Calculated properties

Ta4Cr3 (space group P6/mmm)
functional: rVV10
density of states within about 0.4 eV of the Fermi level: 0.860 states/eV per atom

L12-ordered CrPt₃, point defect Hf_{Cr}, 1 in 8
functional: hybrid DFT (HSE06)
density of states within about 0.4 eV of the Fermi level: 0.724 states/eV per atom
spin polarisation near the Fermi level: 36.56 %
net spin moment of the cell: 20.29 μB
largest spin moment on one atom: 3.408 μB

FeLaP₂Ru (space group I4̄m2), point defect Zr_{La}, 1 in 5
functional: DFT (r2SCAN)
density of states within about 0.4 eV of the Fermi level: 0.527 states/eV per atom

BiGaPt₅ (space group P4/mmm)
functional: DFT (LDA)
density of states within about 0.4 eV of the Fermi level: 0.431 states/eV per atom

Mg9Si5 (space group P63/m)
functional: r²SCAN+rVV10
density of states within about 0.4 eV of the Fermi level: 0.069 states/eV per atom

Ba₂NiP (space group R3m), point defect Ni_{P}⁰, 28-atom cell
functional: DFT (r2SCAN)
density of states within about 0.4 eV of the Fermi level: 0.632 states/eV per atom

Cu₅Pt₆W (space group Cmmm)
functional: OFR2
density of states within about 0.4 eV of the Fermi level: 0.517 states/eV per atom

Al₅Rh₂ (space group P6₃/mmc), point defect Ag_{Rh} (9-fold site), 1 in 8
functional: DFT-PBEsol
density of states within about 0.4 eV of the Fermi level: 0.252 states/eV per atom

W5Mo7 (space group P2/m), neutral W vacancy (site 3 of 4), 24-atom cell
functional: DFT-PBEsol
density of states within about 0.4 eV of the Fermi level: 0.573 states/eV per atom

In4GeS3 (space group I4/mmm)
functional: DFT (LDA)
remark: doubtful
density of states within about 0.4 eV of the Fermi level: 0.259 states/eV per atom

Ge₂IrNiSi₂ (space group R3̄m), point defect Al_{Ge}, 1 in 8
functional: HISS
density of states within about 0.4 eV of the Fermi level: 0.201 states/eV per atom

Heusler Ru₂SnZr, point defect Ru_{Sn}⁰, 32-atom cell
functional: DFT (LDA)
remark: doubtful: the average over energy may be far from the value at the Fermi level itself, and can even change the other way
density of states within about 0.4 eV of the Fermi level: 0.429 states/eV per atom

CdCu₄O₈Zn (space group F4̄3m)
functional: DFT-PBEsol
density of states within about 0.4 eV of the Fermi level: 0.573 states/eV per atom
spin polarisation near the Fermi level: 18.07 %
largest spin moment on one atom: 0.731 μB
energy of mixing from Cu2ZnO4 and Cu2CdO4 in the Fd-3m structure: 4.241 meV/atom

Hf₄N₅ (space group I4/m), point defect V_{N}⁰ (4-fold site), 36-atom cell
functional: GAM
density of states within about 0.4 eV of the Fermi level: 0.248 states/eV per atom

MoPt2 (space group Cmmm)
functional: rMS-RPBEl
density of states within about 0.4 eV of the Fermi level: 0.809 states/eV per atom

La₂PdZn (space group P2₁/m), point defect Mg_{Zn}, 1 in 8
functional: HISS
density of states within about 0.4 eV of the Fermi level: 0.702 states/eV per atom